Simulation summary

Crystal & Case & Method & Remark & Electronic contribution to the reaction energy [eV] & ΔG$_{rxn}$ (200 °C, each gas at 1 bar) [eV] & ΔG$_{rxn}$ (300 °C, each gas at 1 bar) [eV] & ΔG$_{rxn}$ (400 °C, each gas at 1 bar) [eV] \\
\hline
reaction Ru(acac)2(CO)2(g) + 3 N2H4(g) → Ru(s) + 6 HCN(g) + 6 CO(g) + 10 H2(g) & acac: acetylacetonate & optB88-vdW//rev-vdW-DF2 & this method missed its lab check, putting depositions too far uphill & 14.94 & -0.24 & -2.79 & -5.35 \\
reaction Rh(CH2CHCH2)(CO)2(g) → Rh(s) + 3/2 C2H2(g) + 2 CO(g) + H2(g) & - & RPBE//rev-vdW-DF2 & this method missed its lab check, putting depositions too far uphill & 4.52 & 1.82 & 1.34 & 0.86 \\